Q: What does GGA-PBEsol give for the Ir-Pt-Cu compound IrPt₂Cu₃ (Pmmm, No. 47)?
A: The heat of formation is -0.01 eV atom⁻¹.

Q: What does r²SCAN give for the Nb-V compound NbV₅ (P3̄m1, No. 164)?
A: The DOS near E_F (about ±0.2 eV) is 1.535 states/eV per atom.

Task: estimate the SevenNet-l3i5 (machine-learned potential) result for the scandium iron gallium germanide Sc₃FeGa₃Ge₂ (P6̄2m, No. 189).
Answer: C44 44.41 GPa, ν_H 0.342, longitudinal sound velocity v_l (polycrystalline) 4.960 km s⁻¹, aggregate shear-wave velocity V_S 2.431 km s⁻¹ and Θ_D (elastic) 315.5 K

Q: What does GGA-PBEsol give for the scandium sulfide Sc₃S₄ (Cmmm, No. 65)?
A: The bulk modulus B is 79 GPa.

Q: What does MS0 give for the Y-Li-In-Ga compound Y₄Li₂InGa (R3̄m, No. 166)?
A: The mean atomic volume is 24.5 Å³/atom.

Q: What does GGA-PBEsol give for MgMn3SSe3 (P3m1) (on the lattice of MgZn3SSe3)?
A: The DOS near E_F (about ±0.2 eV) is 0.421 states/eV per atom, the DOS spin polarization near E_F is -51.09 % and the largest local magnetic moment (spin contribution) is 4.234 Bohr magnetons.

Q: What does DFT-LDA give for Ni3Sb2 (Ibam) (+2% biaxial strain in the (001) plane, other dimensions held)?
A: The DOS near E_F (about ±0.2 eV) is 0.479 states/eV per atom.

Q: What does MN15-L give for TiCoSi (Pnma)?
A: The DOS near E_F (about ±0.4 eV) is 0.693 states/eV per atom.

Q: What does PET-OMat-S (machine-learned potential) give for the La-Ru-Al compound La₃Ru₂Al₃ (C2/m, No. 12)?
A: The mean atomic volume is 24.0 Å³/atom.

Q: What does PET-OMat-S (machine-learned potential) give for the gold indium tin antimonide Au₆In₂SnSb (P6̄m2, No. 187) (remark: without LO-TO splitting)?
A: The highest optical phonon frequency at Γ is 149 cm⁻¹.

Q: What does r²SCAN give for the Ti-Ir-Co-Cu compound TiIrCoCu (F4̄3m, No. 216) (with the lattice vectors of TiIrCoAl)?
A: The bulk modulus B is 176 GPa.

Q: What does GGA-PBEsol give for the Fe-Pd-Pt-Ni compound Fe₂Pd₃Pt₂Ni (Pmm2, No. 25)?
A: The mean atomic volume is 13.5 Å³/atom.

Task: estimate the r²SCAN result for zinc-blende AlAs (F-43m).
Answer: static relative permittivity 10.2
Experimentally, it has a static permittivity of 10.1 (zincblende, 298 K).

Q: What does mBJ give for ScAl2N3 (Amm2)?
A: The average electron effective mass is 0.79 m₀.

Task: estimate the GGA-PBEsol result for HfTi3Se8 (C2/m) (at 2 GPa).
Answer: theoretical electronic band gap 0.00 eV

Task: estimate the r²SCAN+rVV10 result for 2H-WSSe (P63mc).
Answer: bulk modulus B 46 GPa